First-principles data

We ran transition-state theory on optB88-vdW//r2SCAN+rVV10 (no better than guessing on published processes) on the initial uptake of bis(tert-butylimido)bis(dimethylamido)molybdenum with no inhibitor on amorphous Si3N4 with 4.3 NH2 and 4.3 NH per nm² versus amorphous SiO2 with 4.1 OH per nm² (precursor at 10 Pa) (remark: r2SCAN+rVV10 missed its lab check on sticking probabilities; first steps on ideal surfaces, not a film's selectivity; one patch of a glass that a learned potential made; the slab has a lower form; this approach missed its lab check on selectivity; uptake on SiO2 may be too high) and found that its base-10 logarithm of the uptake rate on Si3N4 normalized to that on SiO2 at 150 °C is -2.8, its base-10 logarithm of the uptake rate on Si3N4 normalized to that on SiO2 at 250 °C is -4.0 and its base-10 logarithm of the uptake rate on Si3N4 normalized to that on SiO2 at 350 °C is -4.8.